Simulation summary

| compound | symmetry | case | functional | remark | ΔE_sub [eV] |
|---|---|---|---|---|---|
| trigonal WNb2 | P-3m1, No. 164 | substitutional vanadium impurity at the W site, in-plane biaxial strain of +1%, (0001) orientation (pseudocubic {111}), 1-in-9 substitution | DFT-PBE | - | 0.36 |
| rhombohedral Zn5STe4 | R3m, No. 160 | substitutional Sb impurity at the Zn site (Sb(Zn)) (site 2 of 5), 1-in-20 replacement | DFT-r2SCAN | - | 2.22 |
| 1T-TiSe2 | P-3m1 | Ta substituting for Ti, under -3.6% of biaxial strain in the (0001) plane, 1 in 9 | optB88-vdW | doubtful: it includes the strain energy of another functional's geometry | 0.89 |
| CdHgSTe | R3m | Ag substituting for Cd, 1 in 7 | DFT-r2SCAN | - | 1.41 |
| rhombohedral InAlAsSb | R3m, No. 160 | substitutional Ga impurity at the Al site (Ga(Al)), 1-in-7 replacement | WC | doubtful: it includes the strain energy of another functional's geometry | 0.27 |
| trigonal TiSnS3Se | P3m1, No. 156 | substitutional Zr impurity at the Ti site (Zr(Ti)) (next to 3 S and 3 Se), 1-in-6 replacement | rVV10 | - | -0.82 |
| tetragonal NbRu3 | P4/mmm, No. 123 | substitutional Cu impurity at the Ru site (Cu(Ru)) (site 2 of 2), biaxial ε∥ = -1.6% on (001), doping level 1/24 | DFT-r2SCAN | - | 0.05 |
| tetragonal In2AlAs3 | I-4m2, No. 119 | substitutional Si impurity at the Al site (Si(Al)), 1-in-5 replacement | PBE+D3 | doubtful: it includes the strain energy of another functional's geometry | 1.73 |
| rhombohedral CdZnSSe | R3m, No. 160 | substitutional Ga impurity at the Zn site (Ga(Zn)), 1-in-7 replacement | PBE+D3(BJ) | doubtful: it includes the strain energy of another functional's geometry | 0.99 |
| rhombohedral LaSc2RuO6 | R3, No. 146 | substitutional Sn impurity at the Ru site (Sn(Ru)), 1-in-4 replacement | DFT-PBEsol | - | -2.62 |
| β-Si3N4 | - | substitutional Sb impurity at the Si site (Sb(Si)), 1-in-12 replacement | PBE+D3(BJ) | doubtful: it includes the strain energy of another functional's geometry | 6.98 |
| tetragonal K2Na3Br5 | I4/mmm, No. 139 | substitutional Cs impurity at the K site (Cs(K)), 1-in-10 replacement | r²SCAN+D4 | doubtful: it includes the strain energy of another functional's geometry | 0.41 |
| monoclinic ZrTi2PtSi4 | Pm, No. 6 | substitutional Ge impurity at the Si site (Ge(Si)) (site 1 of 4), 1-in-16 replacement | revTPSS | doubtful: it includes the strain energy of another functional's geometry | 0.62 |
| orthorhombic TaMoS4 | Pmmn, No. 59 | substitutional Se impurity at the S site (Se(S)) (next to 1 Mo and 2 Ta), 1-in-16 replacement | optB88-vdW | doubtful: it includes the strain energy of another functional's geometry | 0.84 |
| zinc-blende GaAs | F-43m | Ge substituting for As, 1 in 16 | PET-OMAD-S (machine-learned potential) | - | 0.96 |
| rhombohedral Pb2STe | R-3m, No. 166 | substitutional Bi impurity at the Te site (Bi(Te)), 1-in-7 replacement | DFT-PBEsol | - | 1.66 |
| rhombohedral OsAgS3 | R3c, No. 161 | substitutional Ru impurity at the Os site (Ru(Os)), 1-in-6 replacement | PET-OMAD-S (machine-learned potential) | - | -0.48 |
| trigonal SnSi5 | P-3m1, No. 164 | substitutional In impurity at the Si site (In(Si)) (site 4 of 5), 1-in-30 replacement | PET-OMat-S (machine-learned potential) | - | 0.83 |
| monoclinic Sc3B5As8 | Pm, No. 6 | substitutional C impurity at the As site (C(As)) (site 8 of 8), 1-in-16 replacement | DFT-PBEsol | - | 2.03 |
| SnSi3C2Ge2 | R3m | Bi substituting for Sn, 1 in 4 | PBE+D3 | doubtful: it includes the strain energy of another functional's geometry | 1.73 |
| MgZnO2 | Ama2 | In substituting for Zn (site 1 of 2), 1 in 8 | DFT-PBE | - | 1.11 |
| hexagonal WMoS2Se2 | P-6m2, No. 187 | substitutional Nb impurity at the Mo site (Nb(Mo)), 1-in-4 replacement | MACE-MPA-0+D3(BJ) (machine-learned potential) | - | -0.39 |
| CSi3 | P3m1 | Al substituting for C (site 1 of 2), 1 in 8 | MACE-MPA-0 (machine-learned potential) | - | 1.65 |
| orthorhombic ThTiB4 | Cmmm, No. 65 | substitutional Hf impurity at the Th site (Hf(Th)), 1-in-4 replacement | DFT-PBEsol | - | 0.20 |
| orthorhombic Hf3Si3P8 | Imm2, No. 44 | substitutional Zr impurity at the Hf site (Zr(Hf)) (site 1 of 2), 1-in-6 replacement | optB88-vdW | doubtful: it includes the strain energy of another functional's geometry | 0.09 |
| Be8Cu2MgCd | P-4m2 | Au substituting for Cu, 1 in 8 | DFT-r2SCAN | doubtful: it includes the strain energy of another functional's geometry | -0.40 |
| Hf2S | P63/mmc | Se substituting for S, 1 in 8 | optB88-vdW | doubtful: it includes the strain energy of another functional's geometry | 1.06 |
| HfMoN2 | P-6m2 | Na substituting for Hf, 1 in 9 | PET-MAD-S 1.6 (machine-learned potential) | - | 1.36 |
| dolomite-type BaB2TiO6 | R-3 | Zr substituting for Ti, 1 in 4 | DFT-r2SCAN | doubtful | -1.15 |
| orthorhombic ThPd | Pnma, No. 62 | substitutional Ag impurity at the Pd site (Ag(Pd)), 1-in-16 replacement | DFT-r2SCAN | - | 1.52 |
| antifluorite Li2S | Fm-3m, No. 225 | substitutional Cd impurity at the Li site (Cd(Li)), 1-in-32 replacement | DFT-PBEsol | doubtful: it includes the strain energy of another functional's geometry | 3.31 |
| Li4Cl3Br | Cmmm | Se substituting for Br, 1 in 4 | RPBE | doubtful: it includes the strain energy of another functional's geometry | 2.65 |